DFT results

Q: What does r²SCAN on r²SCAN+rVV10 geometries give for a surface Si atom (bonded to 3 N, and to C of the adsorbate; 1.2 Å below the adsorbate-free surface's top heavy atom) beside reacted AlEt3 (split into C4H10AlF (with F from the slab, on F) and C2H5 (on Si)) on β-Si₃N₄(0001):F,NH (6.0 and 6.0 nm⁻²) (adsorbed at a surface density of 0.67 × 10¹⁴ per cm²) (remark: other products may be lower)?
A: The ground-state q_Bader(Si) is 3.00 e and the Bader charge on core-ionised Si, counting the hole's positive charge is 2.69 e.

Task: estimate the r²SCAN result for an interstitial Ag atom in 4H-silicon carbide (4H polytype, charge +1, atom: Si with 4 C at 1.80 to 2.07 Å and 1 Ag at 2.26 Å, 2.3 Å from the defect).
Answer: Si Bader charge q (ground state) 2.60 e and Bader charge difference Δq of Si (defective minus pristine crystal) -0.13 e